Calculated properties

TaNb7As3P5 (space group C2, No. 5), neutral v_As center (next to 4 Nb and 2 Ta), cell size N_atoms = 32 by HSE06 → computed HOMO-LUMO gap 0.000 eV
Ti2Rh3 (space group I4/mmm, No. 139) by r2SCAN → DOS near EF (about ±0.2 eV) 0.680 states/eV per atom
ordered Ta0.5Nb0.5W (space group Pmmm, No. 47), neutral v_Nb center, cell size N_atoms = 32 by WC → DOS near EF (about ±0.4 eV) 0.739 states/eV per atom
AgBi3O4Br2 (space group Amm2), Ge substituting for Bi (site 2 of 3), 1 in 9 by HSE06 → computed maximum gap around the Fermi energy 1.739 eV, computed HOMO-LUMO gap 1.739 eV, net spin magnetic moment per cell 1 Bohr magnetons, largest local spin magnetic moment μ_spin 0.195 Bohr magnetons
Co3Cu(11-20) surface (space group R-3m, No. 166), 3.7 Å thick film by MACE-MPA-0 (machine-learned potential) → surface energy γ 2.33 J/m^2
YSc2Pt9 (space group P4/mmm, No. 123), neutral v_Pt center (site 4 of 4), cell size N_atoms = 24 by r2SCAN → average outward displacement of the defect's nearest neighbors -0.023 angstrom, maximum displacement of a host atom from its unrelaxed position 0.123 angstrom
Co3Si (space group P6_3/mmc, No. 194), Ni_Co center, 1 in every 18 substituted by PBEsol → DOS near EF (about ±0.4 eV) 1.334 states/eV per atom
BiSb3S2Se4 (space group Pm, No. 6) by r2SCAN+D3(BJ) → avg. distance from Sb to its 6 NNs 2.886 angstrom, avg. distance from Bi to its 6 NNs 2.944 angstrom
ordered GaAs0.375Sb0.625 (space group Amm2, No. 38) by HSE06 → computed maximum gap around the Fermi energy 0.691 eV, computed HOMO-LUMO gap 0.691 eV
Zn2Cu3NiSe8 (space group Imm2, No. 44) by r2SCAN → computed energy gap 0.00 eV
CsHO(010) surface (space group Pnma, No. 62), 8.6 Å thick film by r2SCAN → surface energy γ 0.32 J/m^2
Ag2SnSTe2 (space group Cmc21), (100) surface, 6.6 Å film by rev-vdW-DF2 → ionization potential (IP) 5.32 eV
Heusler MnCo2Ge, Pd_Ge center, 1 in every 8 substituted by PBEsol → a-axis length 5.654 angstrom, average of the 8 shortest interatomic distances from the doping site 2.549 angstrom, relative variation of the volume per atom 0.059 %
BaIn2Te4(100) surface (space group P4/nbm, No. 125), 12.7 Å thick film by HSE12 → conduction band minimum below the vacuum level 3.90 eV
Pd3Tl2Se2 (space group R-3m), neutral Pd vacancy, 28-atom cell, from the pure elements by r2SCAN+SOC (remark: doubtful: it includes the strain energy of another functional's geometry) → defect formation enthalpy ΔHf 0.67 eV
VNi12Sb3 (space group P4/mmm, No. 123), Al_Ni center (site 5 of 5), x_Al = 8.33% by HSE06 → DOS near EF (about ±0.4 eV) 0.379 states/eV per atom